Simulation summary

Formula  Symmetry  Case  Method  Vacuum work function [eV]
PtNi2Al3  #164  (10-10) slab, 3.6 Å thin film  DFT (r2SCAN)  4.32
ordered Ta0.6Nb0.4W  #10  (110) slab, 4.7 Å thin film  r2SCAN+SOC  4.02